r2SCAN ΔSCF on r2SCAN+rVV10 geometries gives a surface Ti atom (bonded to 7 Si, and to Cl of the adsorbate; level with the adsorbate-free surface's top heavy atom) beside adsorbed atomic Cl on bare C54-TiSi2(001) (coverage 0.64 per nm²) (remark: its lab check passed, but had no case like this; the thin slab distorts; the surface is metastable, as it has a lower form; includes a rearrangement of the slab; a bond of the surface opens) a ΔEB(Ti 2p3/2) relative to the substrate line of 0.60 eV, an initial-state contribution to the Ti 2p3/2 core-level shift relative to the substrate peak of 0.89 eV and a ΔBE_final(Ti 2p3/2) vs. substrate peak of -0.29 eV. r2SCAN ΔSCF on r2SCAN+rVV10 geometries gives a surface Ti atom (bonded to 5 N, and to N of the adsorbate; level with the adsorbate-free surface's top heavy atom; one of 2 alike) beside the adsorbed product of the step SiMe2(NMe2)2 → SiMe2(NMe2)* + NMe2* on bare TiN(100) (coverage 0.86 per nm²) (remark: its lab check passed, but had no case like this; the product may have lower forms) a ΔEB(Ti 2p3/2) relative to the substrate line of 0.26 eV, an initial-state contribution to the Ti 2p3/2 core-level shift relative to the substrate peak of 0.36 eV and a ΔBE_final(Ti 2p3/2) vs. substrate peak of -0.10 eV. HSE06 ΔSCF on r2SCAN+rVV10 geometries predicts that a surface Ti atom (bonded to 5 O, and to O of the adsorbate; 0.8 Å below the adsorbate-free surface's top heavy atom) beside reacted MoOCl4 (split into Cl3MoO (on O and Ti) and Cl (on Ti)) on clean (101)-oriented anatase-type TiO2 surface (adsorbate coverage of 0.86 per nm²) (remark: its lab check passed, but had no case like this; other products may be lower; less sure for a transition metal in a compound) has a ΔEB(Ti 2p3/2) relative to the substrate line of -0.16 eV.